Computed values

transition-state theory on r2SCAN+rVV10 run on densified amorphous SiO2, one NH3 molecule, at one cell's bottleneck, in a ring of 8 Si and 8 O atoms, centred 1.74 Å from the nearest atom of the undisturbed glass, closest contact H to O 1.82 Å (remark: not checked against measurements; the glass is a bond-switching model; may hold only below about 10^5 Pa; one of the path's saddles is unconfirmed, so the barrier may be too low; a lower path may be missing; uncertain by an order of magnitude or more; a real film may be far more permeable) finished: log10 P at 25 °C for that cell (dilute-gas permeability P in mol/(m·s·Pa)) = -34.4